Within transition-state theory on r²SCAN+rVV10 with PBEsol's prefactor, a single Ti adatom on Rh(111) under 1.5% of biaxial tension (remark: not checked against measurements; the slab's magnetism may be an artefact) is found to have a rate per path of hopping in the easiest direction (25 °C) of 1.2e+07 s⁻¹, a rate per path of hopping in the easiest direction (100 °C) of 1.5e+08 s⁻¹, a rate per path of hopping in the easiest direction (250 °C) of 2.5e+09 s⁻¹ and a rate per path of hopping in the easiest direction (400 °C) of 1.2e+10 s⁻¹.

a single Mn adatom on Ru(0001) with both in-plane lattice constants reduced by 3% was studied in transition-state theory on PBEsol with r²SCAN+rVV10's prefactor (remark: not checked against measurements; only a scale, as the barrier is under 3 kT), where its rate per path of hopping in the easiest direction (400 °C) equals 1.2e+11 s⁻¹.